DFT results

compound & symmetry & theory & remark & magnetization M [Bohr magnetons per atom] \\
\hline
Pd$_3$Zn & I4/mmm, No. 139 & r2SCAN meta-GGA & - & 0.00 \\
Y$_4$CuS$_3$ & R$\bar{3}$m, No. 166 & r2SCAN meta-GGA & - & 0.00 \\
Sr2Zn3 & Cmcm & r2SCAN meta-GGA & - & 0.00 \\
Ru$_2$Be$_2$Al & P4/mbm, No. 127 & r2SCAN meta-GGA & - & 0.00 \\
Sm$_2$Ta$_2$O$_7$Cl$_2$ & C2/m, No. 12 & r2SCAN meta-GGA & 4f moments left out & 0.00 \\
SbPS4 & P-1 & r2SCAN+rVV10 & - & 0.00 \\
Ca$_2$CuGe$_2$ & C2/m, No. 12 & r2SCAN meta-GGA & - & 0.00 \\
KAgS & Pnma, No. 62 & r2SCAN meta-GGA & - & 0.00 \\